{"formula": "adsorbed H atom on the Al-terminated Al₃Ti(110) surface precovered with 10.7 C atoms/nm²", "case": "1.4 nm² of surface per periodic cell", "xc": "rev-vdW-DF2", "remark": "the surface itself rearranges; the layer rearranges into a lower form than its reference; the layer has a lower arrangement that the search missed; may include a further rebuilding of the surface", "shortest H-Al distance (adsorbate H, surface Al) [angstrom]": 1.81}
{"formula": "AlH(CH3) adsorbed on Al-terminated θ-CuAl2(001) precovered with 9.6 Cl per nm²", "case": "1.46 nm² cell", "xc": "rev-vdW-DF2", "remark": "the surface itself rearranges; an adsorbed state may be short-lived; the layer has a lower arrangement that the search missed; may include a further rebuilding of the surface", "shortest H-Al distance (adsorbate H, surface Al) [angstrom]": 1.74, "d_Al–C of the adsorbed species [angstrom]": 1.93, "d_C–H of the adsorbed species [angstrom]": 1.10, "d_Al–H of the adsorbed species [angstrom]": 1.65}